At the r2SCAN+U+rVV10 level, orthorhombic ScVO$_2$Br$_2$ [Pmm2, No. 25] shows an E$_{form}$ of -2.47 eV per atom.

According to r2SCAN meta-GGA, orthorhombic YZr$_5$Ru$_6$ intermetallic [Cmmm, No. 65] has an E$_{form}$ of -0.66 eV per atom.